Calculated properties

formula	system	theory	remark	result
fluorinated (-111) facet of m-HfO2 (θ_F = 18.3 nm⁻²)	O atom (bonded to H and O) of intact adsorbed H2O2, coverage 0.76 × 10¹⁴ cm⁻²	r²SCAN ΔSCF on r²SCAN+rVV10 geometries	not checked against measurements; the surface is metastable, as it has a lower form; a bond of the surface opens	ΔBE_i(O 1s) vs. gas-phase H2O2, O bonded to H and O 2.36 eV
α-cristobalite SiO2(101) with 4.9 single silanols per nm²	O atom (in C4H12NO3Si; bonded to H and O; donating an H bond to O) of the adsorbed product of the step O-SiH2(NEt2)* + O3 → O-SiH2(NEtCHMe-OOOH)* (earlier: SiH2(NEt2)2 binds at O-H and loses NEt2 as HNEt2), coverage 0.61 per nm²	r²SCAN ΔSCF on r²SCAN+rVV10 geometries	not checked against measurements; the product may have lower forms	O 1s BE shift due to initial-state effects (reference: O attached to one O in an isolated O3 molecule) -0.90 eV